Computed values

Formula; Symmetry; System; Theory; Remark; Result
monoclinic hafnia; -; pair made of Y replacing Hf and interstitial Cu (Y_Hf–Cu_i), charge -1, spin 1/2, about C1 symmetry, nucleus: Hf with 7 O at 2.02 to 2.32 Å and 1 Cu at 2.57 Å, 2.57 Å from the atom with the most spin; HSE; this charge is never the stable one; "Voronoi atomic spin population ρ 0.148 electrons; net s-electron spin within the atom's projector augmented-wave sphere 0.002 electrons; site-projected net spin of p character (PAW sphere) 0.004 electrons; integrated d spin density inside the atomic PAW sphere 0.131 electrons"
gas-phase proton-transfer reaction Sn(CH3)(OH)3 + H2O → Sn(OH)4 + CH4; -; -; ωB97X-D3(BJ); -; "length of the newly formed Sn–O bond in the first product 1.94 angstrom; Mayer bond index for the Sn-O bond formed in the first product 1.00; Hirshfeld charge q(Sn) in the first product 0.82 e; H-C distance (new bond, second product) 1.10 angstrom; BO_Mayer(H–C) of the new bond in product 2 1.00"
RuCp2 adsorbed on AlN(10-10), with one F on each top Al and one H on each top N; -; coverage 1.08 per nm², intact; RPBE-D3//r²SCAN+rVV10; not checked against measurements; electronic adsorption energy ΔE_ads, exothermic negative -0.47 eV
tetragonal (P42/nmc) ZrO2 with Er on 6.25% of the cation sites and compensating vacancies on 1.56% of the O sites; -; clamped to the polar phase's (111) plane at +2% biaxial strain, in its own lowest orientation, one quasi-random Zr30Er2O63 cell; DFT-LDA; "the same calculation in r2SCAN+rVV10 missed its lab check; the tetragonal cell is distorted, and is tetragonal only on average"; energy referenced to the polar Pca21 film -18.5 meV per formula unit
reactant complex of the gas-phase oxidative addition TaHCp2 + Cl2 → TaHCp2Cl2; -; triplet state; ωB97M-V//ωB97X-D3(BJ); "not checked against measurements; strong spin-orbit coupling is left out"; H(298 K) − ΣH(free reactants, 298 K) -9.6 kJ/mol
orthorhombic Pca2_1 HfO2 with Y and Ge on 12.5% and 6.25% of the cation sites and compensating V_O on 3.12% of the O sites; -; cell and ions relaxed to zero stress, single Hf26Y4Ge2O62 SQS cell, single-domain state, 1 along the long axis, 3 along P measured from the fluorite phase; DFT-LDA; not checked against measurements; "stiffness coefficient C44 55 GPa; stiffness coefficient C55 67 GPa; stiffness coefficient C66 101 GPa"
activated complex through which GeCl4 and GeH4 exchange ligands in the gas phase to form GeHCl3 and GeH3Cl; -; singlet reaction channel; ωB97X-D3(BJ); -; "length of the breaking Ge–Cl bond 2.30 angstrom; Mayer bond order (MBO) of the Ge–Cl bond being broken 0.67; length of the breaking Ge–H bond 1.79 angstrom; Mayer bond order (MBO) of the Ge–H bond being broken 0.39; forming Ge–H bond length 1.68 angstrom; Mayer bond order of the forming Ge-H bond 0.51"
MoSi2 (molybdenum disilicide); I4/mmm; vacancy-assisted Y migration, on the Mo sublattice, in a pair with one Mo vacancy; r²SCAN; "not checked against measurements; may not be converged with the cell's size"; solute–vacancy binding energy (positive = attractive) 0.46 eV
monoclinic zirconium dioxide; -; pair made of F replacing O and La replacing Zr (F_O–La_Zr), charge +1, spin 1/2, on the O site with 3 Zr at a mean 2.09 Å, about C1 symmetry, nucleus: O with 3 Zr at 2.15 to 2.25 Å and 1 La at 2.40 Å, 4.48 Å from the atom with the most spin; r²SCAN on HSE06 geometries; a lower, rearranged state exists; "¹⁷O nuclear quadrupole coupling e²Qq/h 0.80 MHz; Voronoi atomic spin population ρ 0.018 electrons"
gaseous MgPh2; -; name: diphenylmagnesium; ωB97M-V//ωB97X-D3(BJ); -; "C 2p character of the orbital vacated on vertical ionization 79 %; C 2s character of the orbital vacated on vertical ionization 12 %; H 1s character of the orbital vacated on vertical ionization 4 %; weight of the vertical-ionisation hole orbital outside the span of the occupied free-atom shells 4 %; √⟨r²⟩ of the orbital emptied upon vertical ionization 2.5 angstrom"
ZrC; Fm-3m; Si migration by the vacancy mechanism, on Zr's site, paired with a vacancy of Zr; r²SCAN; -; "Bader charge on Si at the saddle point 2.71 e; μ(Si) at the transition state 0 μB; transition-state relaxation volume 6.3 Å3; shortest Si-C interatomic distance at the saddle point 1.88 angstrom"
amorphous InGaZnO_x (In/Ga/Zn molar ratio 2/3/1); -; O atom (bonded to 2 In and 1 Ga at 1.81 to 2.13 Å), defect-free quenched configuration #6; r²SCAN; "such values missed their lab check; a learned potential made the glass"; "NQCC C_Q for ¹⁷O 5.25 MHz; quadrupolar asymmetry parameter ηQ 0.18"
InP; F-43m; Ni on In's site at the P core of the perfect 60° dislocation, Burgers vector 1/2⟨110⟩, line along ⟨110⟩, glide plane (111), core structure: glide set, with a 5/7 ring and a single period, one defect per 16.7 Å of line; r²SCAN; -; "nearest-neighbor distance of Ni at the dislocation core, charge state +1 2.28 angstrom; Löwdin atomic charge of Ni at the dislocation core (defect charge state +1) 0.78 e; Hirshfeld-projected atomic moment of nickel at the dislocation core for defect charge +1 1.18 μB; distance of the lowest-energy site from the dislocation core centre, charge state +1 2.4 angstrom; excess Voronoi volume of its most stable site in the clean dislocation core, for charge state +1 -2.5 %"
rutile tin dioxide; -; Cr replacing Sn (Cr_Sn), Q = +2, S = 1, pseudo-C2v symmetry; HSE; -; "spin population summed over all Cr atoms 1.19 electrons; spin population summed over all O atoms 0.79 electrons; spin population summed over all Sn atoms 0.02 electrons"
W; Im-3m; ordered alloy with Cr on 1 of 16 W sites, neutral W15Cr cell of symmetry Pm-3m, in tension along [100], other stresses relaxed; GGA-PBEsol; "not checked against measurements; earlier instabilities weren't tested"; "ideal tensile strength (first maximum of the true stress) 28.9 GPa; engineering strain corresponding to the ideal tensile strength 12.5 %; relative change in theoretical tensile strength σth vs. the pure host -3.0 %"
α-cristobalite SiO2(101) with a single-silanol density of 4.9 nm⁻²; -; "band of the O-H stretch of hydrogen-bonded OH bonded to Si (mixed with the O-H stretch of hydrogen-bonded OH bonded to Ge; the lower in wavenumber of 2 such; one mode per cell) at the reacting site before the step Ge-O-H* + HfCl4 → Ge-O-HfCl3* + HCl (earlier: GeCl4 binds at O-H and loses Cl as HCl, then H2O replaces the grafted group's Cl with OH, releasing HCl (three times)), cell covering 1.6 square nanometres"; rev-vdW-DF2; -; ⟨d⟩ of the stretching bonds 0.993 angstrom
amorphous InGaZnO_x (In/Ga/Zn molar ratio 2/1/2); -; "Ga atom (bonded to 4 O; 3.25 Å from the defect) at an O vacancy (charge +2; the missing O was bonded to 2 In and 1 Ga; nearest metals Ga at 2.0 Å, In at 2.2 Å, In at 2.5 Å, Ga at 3.3 Å and Zn at 3.6 Å)"; HSE06 on r²SCAN geometries; "such values missed their lab check; a learned potential made the glass; includes a lasting rearrangement of the glass"; ⁷¹Ga NMR quadrupolar coupling parameter C_Q 32.5 MHz
dissociation of adsorbed RuOF4 into adsorbed RuF4 and O on O-precovered Ru(0001) (9.8 O atoms per nm²); -; 1.02 nm² of surface per periodic cell; optB88-vdW//rev-vdW-DF2; the same calculation in rev-vdW-DF2 missed its lab check on clean surfaces' barriers; "apparent activation barrier, referenced to the gas-phase reactant -1.49 eV; ETS(covered) − ETS(clean), both relative to the gas phase 3.15 eV"
interstitial H in amorphous In-Sn-Zn oxide (In:Sn:Zn = 3:1:2); -; mean over sites, Fermi level at the conduction band minimum, against ½H2; DD-PBE0; "a learned potential made the glass; not checked against measurements"; "E_f (q = +1) -0.79 eV; defect formation energy ΔEf(q = -1) with q = -1 limited to hydride geometries 1.04 eV"
Ni (nickel); Fm-3m; under (111)[-1-12] shear, all other stress components relaxed; GGA-PBEsol; past the first instability in PBEsol; "volume strain εV under 17.5% applied shear strain 1.4 %; volume strain εV under 21% applied shear strain 2.0 %; volume strain εV under 24.5% applied shear strain 2.6 %; volume strain εV under 28% applied shear strain 3.2 %; volume strain εV under 31.5% applied shear strain 3.9 %"
Al(CH3)2F* fragmentation step giving Al(CH3)F* + CH3* on an Rh(100) slab; -; -; r²SCAN+rVV10//rev-vdW-DF2; "the same calculation in rev-vdW-DF2 missed its lab check; no saddle, as the path falls straight to the products; a reactant or product has no intact minimum"; highest energy on the proposed pathway, relative to the vapor-phase reactant -1.45 eV
rock-salt MgO with 1 Sc for Mg and 1 Li for Mg in 16 formula units; -; lowest arrangement found, stress-free, space group I4/mmm, pseudocubic axes a ≤ b ≤ c; PBEsol on r²SCAN+rVV10 geometries; this method missed its lab check; "high-frequency dielectric constant along a 3.30; b-axis optical permittivity 3.30; clamped-ion dielectric constant in the c direction 3.30"
SiC; F-43m; interstitial Al at the Si core of the Lomer edge dislocation, Burgers vector 1/2⟨110⟩, line along ⟨110⟩, glide plane (001), core structure: 5/7 ring, one defect per 12.3 Å of line; r²SCAN; "not checked against measurements; the crystal between the cell's cores is strongly sheared"; "(+3/+2) transition level above the bulk valence band maximum for the defect at the dislocation core 0.71 eV; (+2/+1) transition level above the bulk valence band maximum for the defect at the dislocation core 0.82 eV; (+1/0) transition level above the bulk valence band maximum for the defect at the dislocation core 1.25 eV"
ZnO (zinc oxide); -; O interstitial (O_i), μ_tot(q = +1) = 1 μB, μ_tot(q = 0) = 0 μB; r²SCAN + one-dimensional multiphonon theory with HSE06 coupling; "one charge would lose its carrier to a band; from an extrapolated curve; other routes probably dominate; such values missed their lab check badly, and real capture can be far faster"; electron trapping cross-section at 300 K, direct multiphonon mechanism, trap charge +1 before capture 3.3e-18 cm²
O-vacancy defect close to the Al2O3-on-InP(001) interface (InP termination: In); -; 3.5 Å into the amorphous Al2O3 from interface 1, the upper cation-terminated (001) face of InP against Al2O3, at a site bonded to 3 Al; r²SCAN; "one site in one model; one charge is only metastable; includes a wider rearrangement of the stack; a lower structure may be missing; the same calculation in HSE06 missed its lab check"; "thermodynamic charge-state transition energy (+2/+1) from the valence band top of InP 2.15 eV; thermodynamic charge-state transition energy (+2/0) from the valence band top of InP 1.37 eV"
pristine (100) face of MgO; -; ordered monolayer of the phosphonic acid C12H27O3P (R-PO(OH)2 → RPO3H* + H*, R = dodecyl, H* on a surface anion); BEEF-vdW on rev-vdW-DF2 geometries; "not checked against measurements; a small difference, which magnifies errors; at one density or more, protons moved, so the layer isn't quite the equation's product; at one density or more, the molecules pull a cation off the surface, and may etch it"; reaction energy per additional molecule as coverage goes from 3.79 to 4.55 nm⁻² (negative if favourable) -4.6 eV
clean p(2×2)-reconstructed Si0.5Ge0.5(100) surface with asymmetric dimers; -; "Cl atom (bonded to Ta; Cl-Ta 2.25 Å) of intact adsorbed TaCl5, adsorbed at a surface density of 0.82 × 10¹⁴ per cm²"; r²SCAN ΔSCF on r²SCAN+rVV10 geometries; "not checked against measurements; one random arrangement of the alloy; partly dissociated, with a bond stretched by over 18%; less sure, as electrons probably drifted into a level that the hole pulls down"; "ΔBE Cl 2p3/2 vs. gaseous TaCl5 reference averaged over 5 Cl atoms bonded to Ta -1.28 eV; ΔBE_final(Cl 2p3/2) vs. Cl bonded to Ta in gas-phase TaCl5, averaged over 5 atoms of this kind -1.75 eV"
amorphous InGaZnO_x (In/Ga/Zn molar ratio 1/4/1); -; Ga atom (bonded to 5 O at 1.88 to 2.16 Å), defect-free quenched configuration #5; r²SCAN; "such values missed their lab check; a learned potential made the glass"; "⁷¹Ga NMR quadrupolar coupling parameter C_Q -16.3 MHz; quadrupolar asymmetry parameter ηQ 0.82"
Ti(CH3)Cl2* dissociation into Ti(CH3)Cl* and Cl* on the Si-terminated C49-TiSi2(021) surface (a < c < b); -; -; harmonic transition-state theory on RPBE//rev-vdW-DF2; "the saddle has no imaginary mode on a rigid slab; the barrier may be far too high, as the path may not begin at the reactant's lowest pose; the saddle is mainly another motion than the bond's breaking"; log10 kb (s⁻¹ per site, unit coverages) at 300 °C 3.4
low-density a-InGaZnO4 (ρ = 5.24 g/cm³); -; "Zn atom (with a share of the trapped electrons; neighbours O at 1.92 and 2.05 Å; H at 1.81 Å; nearest metal In at 2.54 Å; 1.25 Å from the defect) at an O vacancy with one H 2.5 Å away (charge -1; as H on metal; the missing O was bonded to 1 In and 2 Zn; the metals nearest to the vacant site are Zn at 1.2 Å, In at 1.9 Å, Zn at 2.8 Å, Ga at 3.1 Å and Ga at 3.4 Å)"; r²SCAN; "a learned potential made the glass; metals trap two of the electrons, and in HSE06 such forms are almost never as stable as charge +1"; increase in s-electron count within the atomic sphere relative to the same atom without the defect 0.06
beta-gallium(III) oxide; C2/m; pair made of Li replacing Ga and Si replacing Ga (Li_Ga–Si_Ga), most stable configuration of each charge state; HSE; not checked against measurements; "relaxation volume in charge state -1 with the Fermi level at the valence band maximum -1.4 Å3; trace of the relaxation volume tensor for q = -1, EF at the CBM -8.8 Å3; biaxial strain coefficient of the formation energy ((001) plane, tensile strain positive) in charge state -1, Fermi energy at the valence-band maximum 7 meV/%; ∂E_form/∂ε for [100] uniaxial loading with free lateral relaxation, tensile strain positive, charge -1, Fermi energy at the VBM -10 meV/%"
amorphous Si2N2O surface bearing 1.7 NH2, 3.4 OH and 3.4 NH nm⁻²; -; "Cl atom (bonded to Al; accepting 2 H bonds from O) of intact adsorbed AlMe2Cl, adsorbed at a surface density of 0.85 × 10¹⁴ per cm²"; HSE06 ΔSCF on r²SCAN+rVV10 geometries; "not checked against measurements; one small patch, and a learned potential made the glass; the surface is metastable, as it has a lower form"; EB(Cl 2p3/2) minus EB of Cl bonded to Al in gaseous AlMe2Cl -1.42 eV